Computed values

Calculations on In<sub>2</sub>GaAlO<sub>6</sub> (R3) with HSE06@PBE yield a calculated widest DOS gap near the Fermi level E<sub>F</sub> of 3.769 eV and a calculated energy of the lowest unoccupied state relative to the highest occupied state of 3.769 eV.
With HSE06 hybrid DFT, we obtain for CdZnS2 (P3m1) a calculated widest DOS gap near the Fermi level E<sub>F</sub> of 2.644 eV and a calculated energy of the lowest unoccupied state relative to the highest occupied state of 2.644 eV.
With HSE06@PBE, we obtain for a Nb<sub>Li</sub><sup>0</sup> center (site 2 of 2) in Li<sub>2</sub>TaNbO<sub>6</sub> (R3) (cell size N<sub>atoms</sub> = 40) a calculated widest DOS gap near the Fermi level E<sub>F</sub> of 3.553 eV and a calculated energy of the lowest unoccupied state relative to the highest occupied state of 1.460 eV.
With PBE0@PBE, we obtain for MgZnO<sub>2</sub> (P3m1) a calculated widest DOS gap near the Fermi level E<sub>F</sub> of 3.865 eV and a calculated energy of the lowest unoccupied state relative to the highest occupied state of 3.865 eV. In the lab, Mg0.5Zn0.5O (alloy) shows a band gap of 4.5 eV (film, metastable solid solution).
With r²SCAN+D3(BJ)-ATM, we obtain for a V<sub>Zn</sub><sup>0</sup> center (4-fold site) in NaScZn<sub>4</sub>N<sub>4</sub> (P2/m) (cell size N<sub>atoms</sub> = 30) (remark: doubtful: the moment doesn't fit the electron count, so bands are partly filled on this k-mesh) a calculated widest DOS gap near the Fermi level E<sub>F</sub> of 1.085 eV and a calculated energy of the lowest unoccupied state relative to the highest occupied state of 0.000 eV.
Calculations on a V<sub>Cd</sub><sup>0</sup> center (site 4 of 6) in Cd<sub>3</sub>SSe<sub>2</sub> (Cm) (cell size N<sub>atoms</sub> = 36) with vdW-DF (remark: doubtful: the moment doesn't fit the electron count, so bands are partly filled on this k-mesh) yield a calculated widest DOS gap near the Fermi level E<sub>F</sub> of 1.003 eV and a calculated energy of the lowest unoccupied state relative to the highest occupied state of 0.000 eV.
Calculations on a V<sub>O</sub><sup>0</sup> center (site 1 of 2) in YSi<sub>2</sub>TaO<sub>8</sub> (I-4m2) (cell size N<sub>atoms</sub> = 36) with RPBE yield a calculated widest DOS gap near the Fermi level E<sub>F</sub> of 1.941 eV and a calculated energy of the lowest unoccupied state relative to the highest occupied state of 1.941 eV.
Calculations on an O<sub>i</sub><sup>0</sup> center in Mo<sub>2</sub>SBr<sub>2</sub> (Cmcm) (cell size N<sub>atoms</sub> = 30) with r²SCAN+D3(BJ) yield a calculated widest DOS gap near the Fermi level E<sub>F</sub> of 1.097 eV and a calculated energy of the lowest unoccupied state relative to the highest occupied state of 1.097 eV. Experiment gives Mo2SBr2 (Cmcm) a band gap of 1.64 eV (single crystal, 298 K, cleaved surface, p-type, scanning tunneling spectroscopy).
With r2SCAN meta-GGA, we obtain for a P<sub>Si</sub> center (site 3 of 3) in GeSi<sub>3</sub> (Pmma) (1 of 24 replaced) a calculated widest DOS gap near the Fermi level E<sub>F</sub> of 0.449 eV and a calculated energy of the lowest unoccupied state relative to the highest occupied state of 0.000 eV.
Calculations on a N<sub>O</sub> center (site 3 of 4) in ScInSi<sub>2</sub>O<sub>7</sub> (C2) (doped with 14.3% nitrogen) with B3LYP (remark: doubtful) yield a calculated widest DOS gap near the Fermi level E<sub>F</sub> of 2.734 eV.
Calculations on a V<sub>O</sub><sup>0</sup> center (site 2 of 2) in SiO<sub>2</sub> (I-4) (cell size N<sub>atoms</sub> = 36) with WC yield a calculated widest DOS gap near the Fermi level E<sub>F</sub> of 5.784 eV and a calculated energy of the lowest unoccupied state relative to the highest occupied state of 5.784 eV. Experiment gives undoped SiO2 (quartz, P3121) a band gap of 9.0 eV (approximate).
Calculations on Cd<sub>2</sub>MgZnTe<sub>4</sub> (I-4) with HSE06 hybrid DFT yield a calculated widest DOS gap near the Fermi level E<sub>F</sub> of 1.881 eV and a calculated energy of the lowest unoccupied state relative to the highest occupied state of 1.881 eV.
Calculations on ScInGa2O6 (P-3m1) with HSE06 hybrid DFT yield a calculated widest DOS gap near the Fermi level E<sub>F</sub> of 3.583 eV and a calculated energy of the lowest unoccupied state relative to the highest occupied state of 3.583 eV.
With GGA-PBEsol, we obtain for HfZrO<sub>4</sub> (P-4m2) (-1% biaxial strain in the (001) plane) a calculated widest DOS gap near the Fermi level E<sub>F</sub> of 4.318 eV and a calculated energy of the lowest unoccupied state relative to the highest occupied state of 4.318 eV.
Calculations on SnGeSi<sub>2</sub>O<sub>8</sub> (Immm) with GGA-PBE yield a calculated widest DOS gap near the Fermi level E<sub>F</sub> of 2.508 eV and a calculated energy of the lowest unoccupied state relative to the highest occupied state of 2.508 eV.
Calculations on Li<sub>2</sub>BrI (P3m1) with r²SCAN+D3(BJ) yield a calculated widest DOS gap near the Fermi level E<sub>F</sub> of 4.758 eV and a calculated energy of the lowest unoccupied state relative to the highest occupied state of 4.758 eV.